Calculated properties

We ran r²SCAN+rVV10 on Ca2Cu3 (P-3m1) and found that its formation enthalpy is -0.05 eV per atom.

When a (0 0 1)-oriented chi-C2Fe5 surface (7.3 Å thick) is calculated with DFT (r2SCAN), the density of states within about 0.2 eV of the Fermi energy is 0.489 states/eV per atom, the DOS spin polarization near EF is -29.21 % and the maximum site-projected spin moment is 2.952 Bohr magnetons.

We ran r²SCAN+D3(BJ)-ATM on neutral antisite Ga on the P sublattice (Ga_P) (site 6 of 8) in AlGa3In4P8 (Pm) (32-site supercell, all Δμ = 0 relative to the elemental phases) (remark: doubtful) and found that its defect formation energy is 2.90 eV.

We ran DFT (PBEsol) on a (0 1 0)-oriented Au2BaGeTe4 surface (I222) (11.9 Å thick) and found that its calculated min. direct gap is 0.305 eV.